First-principles data

[DFT (LDA)] Cu2ScGaO4 [No. 166], superlattice with 1/1 periodicity (remark: doubtful: it includes the strain energy of another functional's geometry): formation enthalpy = -2.05 eV atom⁻¹